Within hybrid DFT (HSE06), Ag2Zn2In2Se5S (space group P1) (remark: doubtful: it includes the strain energy of another functional's geometry) is found to have an excess enthalpy over a mechanical mixture of Cm AgZnInS3 and Cm AgZnInSe3 of 3.682 meV/atom.
Ag2Zn2In2Se3S3 (space group P1) was studied in DFT (LDA) (remark: doubtful: it includes the strain energy of another functional's geometry), where its excess enthalpy over a mechanical mixture of Cm AgZnInS3 and Cm AgZnInSe3 equals 4.352 meV/atom.
Within hybrid DFT (HSE06), AgZnInSeS2 (space group P1) (remark: doubtful: it includes the strain energy of another functional's geometry) is found to have an excess enthalpy over a mechanical mixture of Cm AgZnInS3 and Cm AgZnInSe3 of 4.486 meV/atom.